DFT results

DFT (PBE) predicts that Sn₃NbS₈ [P6̄m2, no. 187] (remark: doubtful: it includes the strain energy of another functional's geometry) has an enthalpy of formation of -0.25 eV atom⁻¹.